First-principles data

RPBE//r2SCAN+rVV10 predicts that the reaction SnH3* + H* → SnH2* + H2(g) (elimination from an adsorbed fragment; the group's H leaves with the other site's H) at the two atoms of one dimer (Ge-SnH3 and Ge-H) on (2×1)-reconstructed Si(001) slab with the remaining surface sites capped by H atoms (simulation box cross-sectional area: 2.36 nm2) (remark: not checked against measurements; the path's product lies well above the lowest) has a reaction energy (to the separated products) of 1.40 eV, a reaction energy (to the adsorbed products, before desorption) of 1.39 eV and a desorption energy of the gaseous product of 0.01 eV.
ωB97M-V//r2SCAN+rVV10 with a CCSD(T) cluster correction predicts that the reaction SnCl4 → SnCl3* + Cl* on dehydrated surface of amorphous SiO$_2$ bearing strained, exposed Si centers and 1.4 free OH groups per square nanometer (1.45 nm² of surface per supercell) (remark: not checked against measurements; one patch of a glass that a learned potential made; the slab has a lower form) has a reaction energy (from the separated reactants to the adsorbed products) of -1.30 eV.
rev-vdW-DF2 predicts that the reaction MoO2Br2* + Al* → MoO2Br* + AlBr* on Mo(321) (remark: this method puts whole depositions too far uphill) has a reaction energy (each species adsorbed separately) of -0.18 eV.
r2SCAN+rVV10 predicts that the reaction Ru(cymene)(chd) → C16H21Ru* + H* (by C-H scission; Ru(cymene)(chd) = (1,3-cyclohexadiene)(p-cymene)ruthenium) on clean (001) surface of C54-TiSi$_2$ (1.57 nm² of surface per supercell) (remark: not checked against measurements; the slab has a lower form) has a reaction energy (from the separated reactants to the adsorbed products) of -3.31 eV.
r2SCAN+rVV10//rev-vdW-DF2 predicts that decomposition of surface-bound CO into carbon and O adatoms on Ru(10$\bar{1}$1) (remark: not checked against measurements) has a reaction energy (each species adsorbed separately) of -0.95 eV.
RPBE//r2SCAN+rVV10 gives the etch step ClF3(g) → ClF2 (on 2 Ni) + F (on 1 Ni) (ClF3 breaking its Cl-F bond) on clean NiO(100) (periodic surface cell, 1.38 nm² in area) (remark: not checked against measurements; no Hubbard U) a reaction energy (from the separated reactants to the product) of -2.98 eV.
optB88-vdW//r2SCAN+rVV10 predicts that the reaction Mo(CO)6 → Mo(CO)5* + CO* at a full inhibitor layer of CF3COOH (bound by CF3COOH → C2OF3* + O* + ½ H2; 3.4 per nm²) on clean W(110) (1.48 nm² of surface per supercell) (remark: not checked against measurements; the inhibitors move aside, over an unknown barrier) has a reaction energy (from the separated reactants to the adsorbed products) of -0.04 eV.
RPBE//rev-vdW-DF2 gives loss of one Cl atom from adsorbed SiCl$_3$OH to the surface, forming SiCl$_2$OH* and Cl*, on Si-terminated Mo$_3$Si(110) (remark: not checked against measurements) a reaction energy (each species adsorbed separately) of -0.66 eV.
r2SCAN+rVV10//rev-vdW-DF2 predicts that the reaction AlI* + H* → Al* + HI* on Al-terminated γ-TiAl(110) (remark: this method puts whole depositions too far uphill; the slab's lower magnetic state isn't used) has a reaction energy (each species adsorbed separately) of 2.76 eV.
optB88-vdW//rev-vdW-DF2 gives the reaction Rh(C2H4)(PF3)2* → Rh(PF3)2* + C2H4* on Al/Rh-terminated RhAl(110) (remark: this method puts whole depositions too far uphill) a reaction energy (each species adsorbed separately) of -0.54 eV.
r2SCAN+rVV10//rev-vdW-DF2 predicts that the dissociation of adsorbed SiCl into adsorbed Cl and Si on Si-terminated tetragonal MoSi$_2$(112) (remark: not checked against measurements; the surface itself rearranges) has a reaction energy (each species adsorbed separately) of -0.56 eV.
optB88-vdW//rev-vdW-DF2 predicts that *AlH(CH$_3$)$_2$Br + *ScBr$_2$ → *AlH(CH$_3$)Br + *Sc(CH$_3$)Br$_2$ on the mixed Al/Sc-terminated Al$_3$Sc(111) surface (remark: this method puts whole depositions too far uphill) has a reaction energy (each species adsorbed separately) of -0.09 eV.
r2SCAN+rVV10//rev-vdW-DF2 predicts that Ti(NH$_3$)Cl$_4$* → TiCl$_4$* + NH$_3$* on N/Ti-terminated TiN(100) (remark: this method puts whole depositions too far uphill) has a reaction energy (each species adsorbed separately) of 0.16 eV.
HSE06-D3(BJ)//r2SCAN+rVV10 gives the reaction [C2H5O]* + MoO2Cl2 → Cl* + [C2H5O]MoO2Cl at a full inhibitor layer of ethanol (bound by EtOH + OH* → C2H5O* + H2O; 4.5 per nm²) on hydroxylated monoclinic ZrO$_2$($\bar{1}$11) with 4.5 bridging OH nm⁻² (1.33 nm² of surface per supercell) (remark: not checked against measurements; other bonds change too) a reaction energy (from the separated reactants to the separated products) of -0.05 eV.
RPBE//rev-vdW-DF2 gives CH$_3$CHCHC* → CH$_3$CCHC* + H* on Co/Si-terminated CoSi(100) (remark: not checked against measurements) a reaction energy (each species adsorbed separately) of 0.25 eV.
rev-vdW-DF2 predicts that Al(CH$_3$O)I* → AlI* + CH$_3$O* on Al-terminated Al$_3$Ta(110) (remark: this method puts whole depositions too far uphill; the surface itself rearranges) has a reaction energy (each species adsorbed separately) of 0.62 eV.
HSE06-D3(BJ)//r2SCAN+rVV10 gives the reaction N-H* + Zr(NMe2)4 → N-Zr(NMe2)3* + HNMe2 (Zr(NMe2)4 = tetrakis(dimethylamido)zirconium) on a-Si$_3$N$_4$ with 4.3 NH$_2$/nm² and 4.3 NH/nm² (1.16 nm² of surface per supercell) (remark: not checked against measurements; includes a surface proton's move; its edge-sharing tetrahedra may be unusually reactive; one patch of a glass that a learned potential made; the slab has a lower form) a reaction energy (from the separated reactants to the adsorbed products) of -1.09 eV, a reaction energy (from the separated reactants to the separated products) of -0.57 eV, a reaction energy (from the separated reactants to the separated products, with the surface annealed) of -1.26 eV and a desorption energy of the gaseous product of 0.53 eV.
r2SCAN+rVV10//rev-vdW-DF2 predicts that the surface reaction NH$_3$* → NH$_2$* + H* over Rh(111) in the presence of 1.3 adsorbed acac groups per nm² (1.57 nm² cell, acac: acetylacetonate) (remark: not checked against measurements; the slab's lower magnetic state isn't used) has a reaction energy (each species adsorbed separately) of 0.20 eV.
r2SCAN+rVV10 predicts that the reaction O-H* + Mo(PhEt)2 → O-Mo(PhEt)(PhEt·H)* (Mo(PhEt)2 = bis(ethylbenzene)molybdenum) at a full inhibitor layer of acetylacetone (enol) (bound by Hacac + OH* → C5H7O2* + H2O; 3.6 per nm²) on a-Al$_2$O$_3$ with an OH site density of 7.2 sites/nm² (1.11 nm² of surface per supercell) (remark: not checked against measurements; one patch of a glass that a learned potential made; the slab has a lower form) has a reaction energy (from the separated reactants to the adsorbed products) of 2.44 eV.
ωB97M-V//r2SCAN+rVV10 predicts that the reaction O-H* + Hf(NMe2)4 → O-Hf(NMe2)3* + HNMe2 (Hf(NMe2)4 = tetrakis(dimethylamido)hafnium) at a full inhibitor layer of 1,2,4-triazole (bound by triazole + OH* → C2H2N3* + H2O; 4.2 per nm²), less one molecule per cell, on a-HfO$_2$ with an OH site density of 6.7 sites/nm² (1.19 nm² of surface per supercell) (remark: not checked against measurements; one patch of a glass that a learned potential made) has a reaction energy (from the separated reactants to the adsorbed products) of -1.79 eV and a reaction energy (from the separated reactants to the separated products) of -1.51 eV.
r2SCAN+rVV10 predicts that the reaction [C5H9O2]* + HfCp(NMe2)3 → NMe2* + [C5H9O2]Hf(C5H5)(NMe2)2* (HfCp(NMe2)3 = (cyclopentadienyl)tris(dimethylamido)hafnium) at a full inhibitor layer of pivalic acid (bound by tBuCOOH → C5H9O2* + ½ H2; 3.4 per nm²), less one molecule per cell, on bare Cu(111) (1.48 nm² cell) (remark: not checked against measurements; a product has no bond to the surface, and might desorb) has a reaction energy (from the separated reactants to the adsorbed products) of -1.24 eV.
RPBE//r2SCAN+rVV10 gives the reaction SiH4 → SiH3* + H* (dissociative adsorption) on clean Ir(111) (slab model with a 1.02 nm² lateral cell) (remark: not checked against measurements; other bonds change too) a reaction energy (from the separated reactants to the product) of -1.59 eV.
optB88-vdW//rev-vdW-DF2 gives Hf(NH$_3$)Br$_4$* → Hf(NH$_3$)Br$_3$* + Br* on Hf/N-terminated HfN(100) (remark: this method puts whole depositions too far uphill; the program warned about an electronic state) a reaction energy (each species adsorbed separately) of 0.56 eV.
r2SCAN+rVV10//rev-vdW-DF2 predicts that the reaction CH2CHC* → CHCHC* + H* on Mo/N-terminated β-Mo2N(001) (remark: not checked against measurements; the program warned about an electronic state) has a reaction energy (each species adsorbed separately) of 0.86 eV.